## C1 Ge4 Sn1 [C2, #5]
GGA-PBEsol results
energy of formation: 0.45 eV per atom

## Al1 Bi1 Rh4 Zr2 [R-3m, #166]
PET-OMAD-S (machine-learned potential) results
energy of formation: -0.76 eV per atom

## SnGeO2 [Cm]
DFT-LDA results
remark: doubtful: it includes the strain energy of another functional's geometry
energy of formation: -1.18 eV per atom

## Ir1 Pt1 [R-3m, #166]
GGA-PBEsol results
energy of formation: 0.08 eV per atom